Computed values

BaSn2S4 [Pnma], (100) surface plane, Ba-terminated, with 2 S beneath / r²SCAN+rVV10 / outward displacement of the outermost Ba atoms relative to the slab centre: -1.23 Å
LaMo2SbO9 [C2/c], (010) surface plane, terminated by 2 Sb, with 2 O, 2 O and 6 O beneath / r2SCAN / outward displacement of the outermost Sb atoms relative to the slab centre: -0.17 Å
C8H2Cu2O6 [R-3], (02-21) surface, ending in O over 2 O (out of HCO2), HC (out of HCO2) and Cu / r²SCAN+rVV10 / outward displacement of the outermost O atoms relative to the slab centre: 0.41 Å
Sb3AsSe6 [P21/m], (10-1) surface plane, Se-terminated, with Sb beneath / r²SCAN+rVV10 / outward displacement of the outermost Se atoms relative to the slab centre: -0.04 Å
Cu2MgSiSe4 [Pmn21], (110) surface, ending in MgSe over CuSe / r2SCAN / outward displacement of the outermost Se atoms relative to the slab centre: 0.09 Å / outward displacement of the outermost Mg atoms relative to the slab centre: -0.98 Å
La2MoO6 [I-42m], (102) surface plane, terminated by O (out of LaO), with La (out of LaO) and O beneath / r2SCAN / outward displacement of the outermost O atoms relative to the slab centre: -0.41 Å
BaMg2(PO4)2 [R-3], (01-15) surface plane, O-terminated, with O beneath / r2SCAN / outward displacement of the outermost O atoms relative to the slab centre: 0.05 Å
magnesium amidoborane monoammoniate [P21/c], (110) surface plane, terminated by half a plane of H, with half a plane of H, HB, 2 H (out of H2B), half a plane of N2H4, half a plane of H, half a plane of N2H4, B (out of H2B), half a plane of H, 2 H, 2 H, MgN2, half a plane of H and MgH2 beneath / r²SCAN+rVV10 / outward displacement of the outermost H atoms relative to the slab centre: -0.28 Å